First-principles data

| compound | symmetry | case | theory | remark | result |
|---|---|---|---|---|---|
| monoclinic hafnia | P2_1/c | defect pair of a substitutional C impurity at the O site and a substitutional Sc impurity at the Hf site, net charge 0, electron spin 1/2, host O site with 3 bonds to Hf averaging 2.08 Å, symmetry close to C1 | hybrid DFT (HSE06) | - | total spin population on the C atoms 0.65 electrons; total spin population on the Hf atoms 0.10 electrons; total spin population on the O atoms 0.24 electrons; total spin population on the Sc atoms 0.01 electrons |
| gaseous NiCl2(tmeda)⁻ | - | doublet, rearranged, anion of: dichloro(tetramethylethylenediamine)nickel | ωB97X-D3(BJ) | - | distance between the closest pair of nickel and chlorine atoms 2.233 Å; distance between the closest pair of nickel and nitrogen atoms 2.140 Å |
| TiN/o-Hf0.5Zr0.5O2/TiN stack in short circuit ((001)-oriented Pca2_1 film, Ti-terminated (111) electrodes) | - | ordered-alloy film 8 cation planes thick, rock-salt TiN strained to match it, abrupt single-domain model, polarization from the cubic fluorite reference, 1/6 fewer O per outermost cation at the top interface, P pointing away from the top interface | LDA on r2SCAN+rVV10 geometries | not checked against measurements; the film became distorted at an interface | E⊥ in the film (normal to the film plane, negative if opposing P) -2.5 MV/cm |
| hydroxylated α-Al2O3(0001) (15.3 bridging OH/nm²) | - | band of the O-H stretch of hydrogen-bonded OH bonded to three Al (one mode per cell) at the reacting site after the step O-SiMe3* + AlMe3 → O-AlMe2* + SiMe4 (earlier: SiMe3(NMe2) binds at O-H and loses NMe2 as HNMe2), A_cell = 1.4 nm² | r2SCAN+rVV10 | such values missed their lab check in r2SCAN+rVV10; the product may have lower forms; rough for a hydrogen-bonded group | 0→1 transition wavenumber (Morse oscillator estimate) 3011 cm-1 |
| interstitial Nb in amorphous W50Si20N30 | - | starting positions at the largest voids, after relaxation, mean over sites | DFT (r2SCAN) | this method missed its lab check; a learned potential made the glass; an estimate, as the glass settled further at some sites; single hops understate the barrier to diffusion | saddle-point energy of the lowest-barrier hop relative to bulk Nb 1.48 eV |
| ordered Hf0.5Zr0.5O2 | Pc | defect pair of a substitutional La impurity at the Zr site and an O vacancy, polar orthorhombic phase, Hf and Zr in alternate (001) planes, charge 0, spin 1/2, on the O site with 1 Hf and 2 Zr at a mean 2.11 Å, about C1 symmetry, nucleus: O with 2 Zr at 2.11 to 2.34 Å and 2 Hf at 2.16 to 2.20 Å, 2.2 Å from the atom with the most spin | r2SCAN on HSE06 geometries | - | ¹⁷O NQCC -0.89 MHz; Voronoi spin population of the atom 0.081 electrons |
| Ta3N5 glass | - | reaction Ta-N + H2 → Ta-H + H-N of one molecule with one Ta-N bond, for cleavage of one 2.2 Å bond chosen for its low transition- and final-state energies, with attack on Ta bound to 6 N and the leaving N bridging 3 Ta at 94° and 172° to the cleaved bond | r2SCAN+rVV10 | this method missed its lab check on reaction energies; a learned potential made the glass; other bonds change too; the search is unsure in glasses with a metal; the attacked bond doesn't fully break | reaction Gibbs energy at 25 °C and 1 bar partial pressure of each gas 0.20 eV; reaction Gibbs energy at 400 °C and 1 bar partial pressure of each gas 0.72 eV; reaction Gibbs energy at 900 °C and 1 bar partial pressure of each gas 1.42 eV |
| (Mg, Ti) co-doped layered hexagonal AlN with 16.7% Mg and 16.7% Ti on the cation sites, layers held flat | - | εxx = εyy = +2% referred to the wurtzite phase's (0001) plane, one SQS realization, Al32Mg8Ti8N48 | HSE06 on r2SCAN+rVV10 geometries | not checked against measurements | energy of the highest occupied state measured from the wurtzite film's, with the anions as the common reference 0.68 eV; CBM relative to the wurtzite film's CBM (anion-aligned) -0.56 eV |
| a CuInP2S6-type monolayer of AgLaP2Se6 | - | relaxed from a polar start, dipole pointing down | DFT (LDA) | the same calculation in r2SCAN+rVV10 missed its lab check | height of the mobile cation above the layer's middle 0.808 Å |
| amorphous indium zinc oxide with an atomic In:Zn ratio of 5:1 | - | In atom (with a share of the trapped electrons; neighbours O at 2.15, 2.19, 2.25, 2.29 and 2.37 Å; nearest metal Zn at 2.88 Å; 2.88 Å from the defect) at interstitial H (charge -1; as a hydroxyl; nearest metals Zn at 2.5 Å, In at 2.7 Å, In at 2.9 Å, In at 2.9 Å and In at 3.1 Å) | HSE06 ΔSCF on r2SCAN geometries | not checked against measurements; a learned potential made the glass; it may ionize in a larger cell; metals trap two of the electrons, and in HSE06 such forms are almost never as stable as charge +1; includes a lasting rearrangement of the glass; without the cell's charged background, about 0.2 eV higher per unit of positive charge | indium 3d core-level binding energy minus its mean value in the film without defects -0.78 eV |
| Ag at the (20-21)[1-210] symmetric tilt grain boundary in hcp Ru | - | substituting for Ru, 1.39 solute atoms per nm² | r2SCAN + Landauer transport | this method missed its lab check on pure metals' clean boundaries; may not be converged | segregation-induced change in GB specific resistance 0.065 fΩ m²; Sharvin-corrected specific resistance 0.532 fΩ m²; average probability of electron reflection 44.4 %; Landauer G/A 0.8350 ×10¹⁵ S/m² |
| interstitial O near the a-HfO2/a-InGaZnO4 interface | - | 6.1 Å into the amorphous InGaZnO4 from interface 1, bonded to 1 In + 1 O + 1 Zn at charge 0, bonded to 3 Ga + 1 In at charge -2 | TASK | one site in one model; the same calculation in HSE06 missed its lab check | effective U for charge state -1 -1.42 eV |